Calculated properties

Task: estimate the r²SCAN+rVV10 result for a vacuum-separated ZrO₂ (111) slab containing 5 cation planes and constructed from the non-centrosymmetric orthorhombic structure (space group Pca2_1) (c is the polar axis, 3 O exchanged for 2 N, 1× per 46 Å² on each surface) (remark: not checked against measurements; it may have no barrier to the lower form; only metastable).
Answer: average bond length of 4-fold coordinated N at the negative polar surface 2.13 angstrom, average net Bader charge of N with 4 cation neighbors at the P− surface -1.67 e, average bond length of 2-fold coordinated O at the negative polar surface 2.00 angstrom, average net Bader charge of O with 2 cation neighbors at the P− surface -1.31 e, average bond length of 3-fold coordinated O at the negative polar surface 2.20 angstrom and average net Bader charge of O with 3 cation neighbors at the P− surface -1.34 e

Task: estimate the r²SCAN+rVV10 result for a slab model of the tetragonal Hf₀.₅Zr₀.₅O₂ (112) surface (P42/nmc, free-standing, 8 cation layers) (indexed on a 3.6 × 3.6 × 5.2 Å cell, Hf and Zr in alternate planes, with 1 × (3 O replaced by 2 N) on each face per 37 Å² cell) (remark: not checked against measurements; it may have no barrier to the lower form; only metastable).
Answer: mean bond length of N bound to 4 cations (inside the film) 2.13 Å and mean Bader charge of N bound to 4 cations (inside the film) -1.63 e

Q: What does r²SCAN+rVV10 give for a free-standing (101) film of 8 cation layers cut from polar orthorhombic (Pca21) HfO2 (polar axis c, with 1 × (O replaced by NH) on each face per 36 Å² cell) (remark: not checked against measurements; it may have no barrier to the lower form; only metastable)?
A: The mean bond length of N bound to 4 cations (inside the film) is 2.11 Å and the mean Bader charge of N bound to 4 cations (inside the film) is -1.66 e.